Simulation summary

compound & symmetry & system & expt. & theory & heat of formation [eV atom⁻¹] \\
\hline
CdI2-type MgI2 & P-3m1, #164 & - & formation enthalpy -87.5 kcal/mol (298 K) & r²SCAN+rVV10 & -1.2 \\
Sr4CoFeN4 & Cm, #8 & - & - & r²SCAN & -0.7 \\
TlBiO3 & R-3 & - & - & r²SCAN & -0.9 \\
VO & P6_3/mmc, #194 & - & VO (face-centred cubic, Fm-3m): formation enthalpy -431.8 kJ/mol (298 K) & r²SCAN+U & -2.1 \\
fluorite-type YbF2 & - & - & formation enthalpy -1184 kJ/mol (298 K) & r²SCAN+rVV10 & -4.1 \\
Nd4O4Se3 & Amm2, #38 & - & - & r²SCAN+rVV10 & -3.1 \\
ordered Mg0.8Zn0.2O & I4/m, #87 & nonmagnetic calculation & - & r²SCAN & -2.7 \\
Zn2Al2TaN5 & Cc, #9 & - & - & r²SCAN & -1.0 \\
BeGeN2 & I-42d & - & - & r²SCAN & -0.8 \\
LiGdScAl & F-43m, #216 & - & - & r²SCAN & -0.2 \\
NiFe3O6 & Cm, #8 & - & - & r²SCAN+U & -1.4 \\
Cs7Ag2Cl10 & I-4m2, #119 & - & - & r²SCAN+rVV10 & -1.8 \\
Pb(OH)4 & Fdd2, #43 & - & - & r²SCAN+rVV10 & -1.0 \\
Ni21Ru2B6 & Fm-3m, #225 & - & - & PBEsol & -0.2 \\
KSbTe2 & C2/c, #15 & - & - & r²SCANh & -0.6 \\
CuHgSBr & Pmma, #51 & - & - & PBE & -0.3 \\
quadruple perovskite DyCu3Fe4O12 & Im-3, #204 & - & - & r²SCAN+U & -1.6 \\
YbBrF & P4/nmm, #129 & - & - & PBE & -2.8 \\
MnNiSi & P-62m & - & - & r²SCAN & -0.5 \\
Mn2Au2SnSb & P-4m2, #115 & - & - & r²SCAN & -0.2 \\
TaVMn & Imma, #74 & - & - & PBE & -0.2 \\
Mn2FeRuGe2 & P-4m2, #115 & - & - & r²SCAN & -0.2 \\
MgGe2N2 & P-3m1, #164 & - & - & r²SCAN+rVV10 & -0.3 \\
ZrCo4P2 & P4_2/mnm, #136 & nonmagnetic calculation & - & r²SCAN & -0.6 \\